Simulation summary

At the ωB97M-V//ωB97X-D3(BJ) level, the gas-phase dissociation AlMe3(thf)⁺ → AlMe2(thf) + CH3⁺ (thf: tetrahydrofuran) (remark: not checked against measurements) shows a dissociation energy at 0 K of 5.89 eV.